{"formula": "orthorhombic Ni5Al3", "sg": "Cmmm, No. 65", "case": "one extra Al atom, on the Ni sublattice, displacing the host Ni, axes chosen with a < b", "xc": "PBEsol + dilute-defect thermodynamics", "remark": "not checked against measurements; may not be converged with the cell's size; may depend on the cell's size", "effective formation energy at low temperature (stoichiometric crystal) [eV]": 4.05}